Simulation summary

We ran r²SCAN on ZnNi2Hf (P4/mmm) and found that its DOS near EF (about ±0.2 eV) is 0.593 states/eV per atom, its Fermi velocity averaged over the Fermi surface is 4.384 10⁵ m/s, its G_VRH is 55.20 GPa, its E_Hill is 148.3 GPa, its elastic stiffness coefficient c11 is 199.5 GPa and its elastic stiffness coefficient c12 is 133.8 GPa.

When Tl2Fe3B2 (Cmmm) is calculated with r²SCAN, the total magnetic moment per atom is 0.84 μB per atom.

We ran GGA-PBEsol on TiZrHf2O8 (C2/m) (+1.5% (001) biaxial strain, out-of-plane dimension fixed) (remark: doubtful) and found that its conduction-band effective mass is 1.12 m_e.

We ran GGA-PBEsol on CuAuBa2As2 (P-6m2) (pressure: 2 GPa) and found that its mean atomic volume is 25.0 Å^3/atom.